DFT results

Mn_Cd in zincblende cadmium sulfide was studied in DD-RSH-CAM (remark: this method missed its lab check), where its only stable charge state equals 0.00 e.